Te₃Cl₂ (tritellurium dichloride) (P2₁/c) | r2SCAN+rVV10 | energy of formation -0.4 eV/atom; vs measured: formation enthalpy = -154.14 kJ/mol (298.15 K, e.m.f.)